Calculated properties

DFT (PBEsol) run on tetragonal Fe7Co4Ni3 in P4/mmm finished: volume = 11.0 Å³/atom
GW (G0W0@PBE) run on Pb2TiSnO6 in Pmm2 finished: calculated smallest direct gap = 3.715 eV
DFT (PBE) run on monoclinic La2Co2GaB2 in C2/c finished: lattice constant a = 16.17 Å, lattice constant b = 5.944 Å, lattice constant c = 10.16 Å, β of the conventional cell = 113.5 °
DFT (PBEsol) run on CuAu-ordered InGaSb2, strained +1.8% in shear between [110] and [001] finished: lowest optical phonon at the zone centre (negative if imaginary) = 41.68 cm⁻¹